Simulation summary

orthorhombic Cr2Ru5Ir intermetallic (space group Amm2) by DFT-r2SCAN => g(EF) 0.57 per eV per atom
La6Ag3Au (space group P21/m) by DFT-r2SCAN => g(EF) 0.88 per eV per atom
monoclinic Sr2Zn3In intermetallic (space group Cm) by DFT-r2SCAN => g(EF) 0.45 per eV per atom
tetragonal Sc2IrPt intermetallic (space group P4/mmm) by DFT-r2SCAN => g(EF) 0.41 per eV per atom
orthorhombic CaNiSn4 intermetallic (space group Cmcm) by DFT-r2SCAN => g(EF) 0.42 per eV per atom
orthorhombic barium palladium antimonide (BaPd5Sb3) (space group Cmcm) by DFT-r2SCAN => g(EF) 0.41 per eV per atom
monoclinic Ta3VW intermetallic (space group C2/m) by DFT-r2SCAN => g(EF) 0.81 per eV per atom
monoclinic scandium chromium indium carbide (Sc2Cr4In3C3) (space group C2/c) by DFT-r2SCAN => g(EF) 0.29 per eV per atom
tetragonal Ti2Pt9Ga intermetallic (space group P4/mmm) by DFT-r2SCAN => g(EF) 0.36 per eV per atom
rhombohedral Sc4Pt2Cu intermetallic (space group R-3m) by DFT-r2SCAN => g(EF) 0.69 per eV per atom
orthorhombic Y6IrAg5 intermetallic (space group Cmmm) by DFT-r2SCAN => g(EF) 0.64 per eV per atom
monoclinic Ca3Al2 intermetallic (space group C2/c) by DFT-r2SCAN => g(EF) 0.56 per eV per atom